DFT results

GGA-PBE run on perovskite FeTiO3 [#62] finished: maximum site-projected spin moment = 3.583 μB [expt.: FeTiO3 (R-3): ordered moment 4 μB (for Fe, approximate, neutron diffraction)]